{"compound": "melt-quenched amorphous InGaZnO4 (quench rate 270 K/ps)", "system": "Ga atom (bonded to 4 O; 3.19 Å from the defect) at an O vacancy (charge 0; the missing O was bonded to 2 In and 1 Zn; nearest metals Zn at 1.7 Å, In at 1.8 Å, In at 2.3 Å, Ga at 3.2 Å and Ga at 3.2 Å)", "method": "r²SCAN", "remark": "such values missed their lab check; a learned potential made the glass", "⁷¹Ga C_Q [MHz]": -14.5, "quadrupolar asymmetry parameter ηQ": 0.76}